Simulation summary

formula	space group	method	atomic volume [Å^3/atom]
C₁₂H₃₂Cl₂CuN₄O₈	P1̄, triclinic	r²SCAN+rVV10	8.5